OsIr2 (010) (Cmcm, No. 63) by r²SCAN+rVV10 → work function φ 5.49 eV
MgPt2Al2 (01-11) (P-3m1, No. 164) by r²SCAN → work function φ 4.04 eV
CsLa2Ir6Al2As4 (I4/mmm, No. 139) by r²SCAN → theoretical density 10.35 g/cm^3, energy relative to competing phases 177 meV per atom, cohesion energy 5.43 eV/atom, density of states at the Fermi energy 0.69 per eV per atom
InCrNbO7 (P-3) by r²SCANh → calculated electronic band gap 3.20 eV
SnSe2 (Pnma) by HSE06 → calculated direct band gap 0.81 eV, calculated band gap with SOC 0.67 eV [expt.: SnSe2 (CdI2 type, P-3m1): smallest direct gap = 1.62 eV (single crystal, 300 K, forbidden direct transitions, optical absorption edge); SnSe2 (P-3m1): band gap = 1.03 eV (n-type)]
Ac4TeSeS4 (Pmma, No. 51) by r²SCAN+rVV10 → magnetic moment per atom 0.00 μB/atom
Fe6Sb6O17 (P-4, No. 81) by r²SCAN+U → magnetic moment per atom 0.00 μB/atom
Ce2HfO5 (Pnma) by r²SCAN → incompressibility 122 GPa
Zr12Co15Al32 (R-3m, No. 166) by r²SCAN → theoretical density 5.42 g/cm^3, energy relative to competing phases 7 meV per atom, cohesion energy 4.87 eV/atom, density of states at the Fermi energy 0.44 per eV per atom
Sc2Ti2ON2 (R-3m) by r²SCAN → theoretical density 4.66 g/cm^3, cohesion energy 6.45 eV/atom, density of states at the Fermi energy 0.46 per eV per atom
Sc2Zr10Ga4C7Br (R-3m, No. 166) by PBEsol → fraction of the Wulff shape covered by the predominant {hkl} family 68 %, crystal elongation from the Wulff construction 1, equilibrium morphology sphericity 0.64, 5 nm particle formation energy -0.712 eV/atom
LaPd5In2 (I4/mmm, No. 139) by r²SCAN → modulus of rigidity (G) 39 GPa, Young modulus 105 GPa
CsCuSiS3 (C2/m, No. 12) by r²SCAN+rVV10 → magnetic moment per atom 0.00 μB/atom
Mg4In3Al5S16 (011) (P-1, No. 2) by r²SCAN+rVV10 → surface energy σ 0.78 J/m^2
Heusler Co2TiGe by r²SCAN → modulus of rigidity (G) 99 GPa, Young modulus 255 GPa
HfIr3 (P6_3/mmc, No. 194) by r²SCAN → E_f -0.83 eV/atom